Formula & System & Method & Remark & Log10 of the binding constant at 25 °C \\
\hline
the aqueous equilibrium [Bi(H2O)8]³⁺ + HPO4²⁻ ⇌ [Bi(H2PO4)(OH)(H2O)4]⁺ + 3 H2O & ligand, in any protonation state: phosphate & ωB97M-V/SMD//B3LYP-D4 with 12 explicit outer waters plus a DLPNO-CCSD(T) correction found without them & the same calculation in ωB97M-V/SMD missed its lab check; the method's mean absolute error on like measurements is 2.3 log units & 9.1 \\
the aqueous equilibrium [Ru(H2O)6]³⁺ + C5H10NO2S⁻ ⇌ [Ru(C5H10NO2S)(H2O)3]²⁺ + 3 H2O & ligand, in any protonation state: L-methioninate & r²SCAN-D4/SMD//B3LYP-D4 with 12 explicit outer waters & the same calculation in ωB97M-V/SMD missed its lab check; the method's mean absolute error on like measurements is 1.9 log units & 22.5 \\
Cl⁻ coordination to aqueous [Mn(H$_2$O)$_6$]²⁺ forming [MnCl(H$_2$O)$_5$]⁺ and releasing H$_2$O & - & PBE0-D3(BJ)/SMD//B3LYP-D4 with 12 explicit outer waters & the same calculation in ωB97M-V/SMD missed its lab check; the method's mean absolute error on like measurements is 2.2 log units & -0.3 \\
ligand exchange [Ca(H$_2$O)$_9$]²⁺ + C$_2$O$_4$²⁻ ⇄ [Ca(C$_2$O$_4$)(H$_2$O)$_6$]⁰ + 3 H$_2$O in aqueous medium & ligand, in any protonation state: oxalate & LC-ωPBE-D3(BJ)/SMD//B3LYP-D4 with no outer waters & the same calculation in ωB97M-V/SMD missed its lab check; the method's mean absolute error on like measurements is 8.8 log units & 13.3 \\